{"formula": "monoclinic HfO2", "sg": "P21/c", "case": "Sn on Hf's site next to interstitial Cu, charge +2, spin 1/2, about C1 symmetry, nucleus: Hf with 7 O at 2.04 to 2.23 Å and 1 Cu at 2.56 Å, 2.56 Å from the atom with the most spin", "xc": "PBEsol on HSE06 geometries", "remark": "hardly checked against measurements for such a metal; the isotropic part lacks core polarization", "¹⁷⁷Hf Fermi contact hyperfine interaction [MHz]": -5.35, "dipolar ¹⁷⁷Hf hyperfine coupling constant T (A∥ = a_iso + 2T) [MHz]": -0.24}
{"formula": "HfZrO4", "sg": "Pc", "case": "Sc-F pair (Sc_Hf–F_O), polar orthorhombic phase, Hf and Zr in alternate (001) planes, charge +1, spin 1/2, on the O site with 2 Hf and 1 Zr at a mean 2.11 Å, about C1 symmetry, nucleus: Hf with 7 O at 2.02 to 2.26 Å, 3.18 Å from the atom with the most spin", "xc": "PBEsol on HSE06 geometries", "remark": "a lower, rearranged state exists; the isotropic part lacks core polarization", "¹⁷⁷Hf Fermi contact hyperfine interaction [MHz]": -2.81, "dipolar ¹⁷⁷Hf hyperfine coupling constant T (A∥ = a_iso + 2T) [MHz]": 0.46}